Simulation summary

Crystal & Case & Method & Remark & s contribution to the local spin moment in the PAW sphere [electrons] & p-projected spin density integrated over the atomic PAW sphere [electrons] & net spin of d character in the atom's projector augmented-wave sphere [electrons] \\
\hline
a-InGaZnO4 at a low density of 5.53 g/cm³ & In atom (neighbours O at 2.04, 2.04, 2.07, 2.25 and 2.33 Å; nearest metal In at 3.08 Å; 3.67 Å from the defect) at an O vacancy (charge +1; the missing O was bonded to 2 In and 1 Ga; nearest metals Ga at 1.3 Å, In at 1.9 Å, In at 2.7 Å, Ga at 3.3 Å and Zn at 3.6 Å) & DFT-r2SCAN & a learned potential made the glass; this form is never the stable one in HSE06 & 0.005 & 0.003 & 0.001 \\